First-principles data

Compound & Functional & Bader charge of H [e] \\
\hline
K2PtCl6-type potassium hexahydridosilicate & DFT (r2SCAN) & -0.74 \\